First-principles data

Formula  Symmetry  Case  Functional  Remark  Result
β-Si<sub>3</sub>N<sub>4</sub>(0001) with 6.0 NH<sub>2</sub> and 6.0 NH per nm², after adding 2.7 HCl per nm²  -  one impact of a neutral 50 eV Ar atom, incident along the normal, on a line that passes 1.67 Å from Cl 1.9 Å above the top and 1.51 Å from H 0.5 Å above the top, slab at 0 K, depths below the host's highest atom, negative above it  r2SCAN molecular dynamics  one trajectory, not a mean  kinetic energy of the slab (at 26.7 fs) 4.72 eV; kinetic energy of the slab (at 31.2 fs) 5.01 eV; kinetic energy of the slab (at 42.1 fs) 8.78 eV; kinetic energy of the slab (at 62.7 fs) 17.51 eV; kinetic energy of the slab (at 146.9 fs) 11.50 eV; kinetic energy of the slab (at 268.5 fs) 9.87 eV
H<sub>3</sub>O⁺-promoted hydrolysis in water of the Ge-O bond in GeF<sub>3</sub>-OSi(OH)<sub>3</sub>, a cluster model of germanium silicate  -  3 further explicit waters, etchant at 1 mol/L, associative path  r2SCAN-D4/SMD//B3LYP-D4  this method missed its lab check  Gibbs energy barrier at 25 °C (largest rise from the reactants or any minimum reached first) 30.6 kJ/mol; log10 of the Eyring rate per bond in s⁻¹ (25 °C, 1 mol/L of etchant) 7.4
polar orthorhombic HfO<sub>2</sub>  Pca2<sub>1</sub>  Si-Si pair (SiHf–SiHf), charge +1, spin 1/2, about C1 symmetry, nucleus: O with 1 Si at 1.65 Å and 2 Hf at 2.17 to 2.31 Å, 2.53 Å from the atom with the most spin  r2SCAN on HSE06 geometries  a lower, rearranged state exists; the electron may be partly the host's own; in a test radical the isotropic part was over 25% off the all-electron value  isotropic ¹⁷O hyperfine coupling a -21.3 MHz; axial ¹⁷O hyperfine coupling b (A∥ = a + 2b) -13.8 MHz
SiH<sub>2</sub>I<sub>2</sub> adsorbed on Ge(100)-(2×1) with one OH and one H per dimer, all OH on the same side of the row  -  coverage 0.78 per nm², reacted: split into SiO2H3I (with H2O2 from the surface, unbound), H (on Ge) and I (on Ge), 1 Si-H and 1 I-Si bonds opened  r2SCAN+rVV10  not checked against measurements; other products may be lower  reactive adsorption energy from the gas (negative if exothermic) -2.78 eV